{"compound": "TaWTe4", "system": "sheet", "method": "DFT (LDA)", "density of states within about 0.2 eV of the Fermi level [states/eV per atom]": 0.679}
{"compound": "Zr4C3N", "space_group": "R-3m", "system": "+1.6% biaxial strain in the (10-10) plane", "method": "AM05", "density of states within about 0.2 eV of the Fermi level [states/eV per atom]": 0.173}
{"compound": "alpha-TiO", "space_group": "C2/m", "system": "+1% biaxial strain in the (001) plane", "method": "GFN1-xTB (tight binding)", "remark": "doubtful: it relaxed to a cell whose proportions differ from the given one's by over 8%", "density of states within about 0.2 eV of the Fermi level [states/eV per atom]": 1.292, "energy relative to the unstrained cell [meV/atom]": 1.522, "mean in-plane stress, positive in tension [GPa]": 1.901}
{"compound": "B2 TiRu", "space_group": "No. 221", "system": "+3% [001] uniaxial strain", "method": "DFT (PBEsol)", "density of states within about 0.2 eV of the Fermi level [states/eV per atom]": 0.270, "mean Fermi velocity [10⁵ m/s]": 6.447, "uniaxial stress, positive in tension [GPa]": 9.867}
{"compound": "HfTiMo2N4", "space_group": "Pmm2", "method": "DFT (r2SCAN)", "density of states within about 0.2 eV of the Fermi level [states/eV per atom]": 0.226}
{"compound": "rhombohedral Li₂Nb₂O₃Te₃", "space_group": "No. 146", "method": "DFT (PBEsol)", "density of states within about 0.2 eV of the Fermi level [states/eV per atom]": 0.515}
{"compound": "hcp Al", "space_group": "P63/mmc", "method": "DFT (PBEsol)", "density of states within about 0.2 eV of the Fermi level [states/eV per atom]": 0.409, "mean Fermi velocity [10⁵ m/s]": 15.09}
{"compound": "orthorhombic PdAuAg₂", "space_group": "No. 25", "system": "under biaxial strain of -3% in the (001) plane, other dimensions fixed", "method": "DFT (PBEsol)", "remark": "doubtful: the k-mesh, or the interpolation on it, may be too coarse", "density of states within about 0.2 eV of the Fermi level [states/eV per atom]": 0.290, "mean Fermi velocity [10⁵ m/s]": 9.580}